dimer-reconstructed Si<sub>0.5</sub>Ge<sub>0.5</sub>(100) bearing OH on Si and H on Ge in all dimers, in an alternating left-right pattern along the row, surface Si atom (bonded to O, Si and Ge, and to F of the adsorbate; 1.5 Å below the adsorbate-free surface's top heavy atom) beside reacted XeF2 (split into Xe (with no bond to the surface), F (on Ge) and F (on Si)), adsorbate coverage of 0.82 per nm²; r2SCAN+rVV10 (remark: one random arrangement of the alloy; other products may be lower); bond length Si-O: 1.64 Å; bond length Si-Si: 2.35 Å; bond length Si-Ge: 2.37 Å; bond length Si-F (to the adsorbate): 1.61 Å